Simulation summary

crystal & symmetry & functional & correction by diffusion Monte Carlo to the cohesive energy [eV per atom] \\
\hline
Mg$_{4}$O$_{9}$Sb$_{2}$ & P$\bar{3}$c1 & diffusion Monte Carlo on cohesion (with LDA's fixed nodes, against r2SCAN) & 0.02 \\
Br$_{6}$Na$_{3}$Sc & P2$_{1}$/c & diffusion Monte Carlo on cohesion (with LDA's fixed nodes, against r2SCAN+rVV10) & -0.07 \\
beryllium arsenide & Ia$\bar{3}$ & diffusion Monte Carlo on cohesion (with LDA's fixed nodes, against r2SCAN+rVV10) & -0.40 \\
diiodine hexaoxide & R$\bar{3}$ & diffusion Monte Carlo on cohesion (with LDA's fixed nodes, against r2SCAN+rVV10) & -0.50 \\
Te2S & C2 & diffusion Monte Carlo on cohesion (with LDA's fixed nodes, against r2SCAN+rVV10) & -0.25 \\
BaMg$_{2}$P$_{2}$ & P$\bar{3}$m1 & diffusion Monte Carlo on cohesion (with LDA's fixed nodes, against r2SCAN+rVV10) & -0.24 \\
SiS2-type beryllium iodide & - & diffusion Monte Carlo on cohesion (with LDA's fixed nodes, against r2SCAN+rVV10) & -0.18 \\
I$_{2}$OSr$_{2}$ & Ibam & diffusion Monte Carlo on cohesion (with LDA's fixed nodes, against r2SCAN) & 0.01 \\
ClF3 & Imm2 & diffusion Monte Carlo on cohesion (with LDA's fixed nodes, against r2SCAN+rVV10) & -0.28 \\
sulfuric acid & C2/c & diffusion Monte Carlo on cohesion (with LDA's fixed nodes, against r2SCAN+rVV10) & -0.13 \\
beryllium phosphide & P4$_{2}$/nmc & diffusion Monte Carlo on cohesion (with LDA's fixed nodes, against r2SCAN) & -0.32 \\
I$_{4}$Na$_{4}$SSr & Pmmn & diffusion Monte Carlo on cohesion (with LDA's fixed nodes, against r2SCAN) & 0.07 \\
Na2ZrCl6 & P21/c & diffusion Monte Carlo on cohesion (with LDA's fixed nodes, against r2SCAN) & 0.07 \\
Be28Al3C14N3 & Imm2 & diffusion Monte Carlo on cohesion (with LDA's fixed nodes, against r2SCAN) & -0.28 \\
B3 beryllium selenide & - & diffusion Monte Carlo on cohesion (with LDA's fixed nodes, against r2SCAN+rVV10) & -0.29 \\
Br$_{4}$Cl$_{2}$Li$_{3}$Sc & C2 & diffusion Monte Carlo on cohesion (with LDA's fixed nodes, against r2SCAN) & 0.06 \\